DFT results

1. TiMo3S6Te2 (P3m1, #156): HSE06+D3(BJ) DOS within ~0.4 eV of E_F 0.110 states/eV per atom
2. Y6Zn3AlGa2 (Immm), +3.6% uniaxial strain along [001]: PBEsol DOS within ~0.4 eV of E_F 0.655 states/eV per atom, strain energy E_s 9.417 meV per atom, uniaxial tensile stress (negative in compression) 3.804 GPa
3. Sc4AsP2Bi (P2/m, #10): LDA DOS within ~0.4 eV of E_F 0.234 states/eV per atom
4. Rh2CdIn3 (Fmmm, #69): r2SCAN DOS within ~0.4 eV of E_F 0.408 states/eV per atom, highest Gamma-point phonon wavenumber of the calculated cell 232.6 cm-1